First-principles data

1. As1 Rb1 Se2 (P-1): evGW0 from r2SCAN least direct gap by evGW0 2.99 eV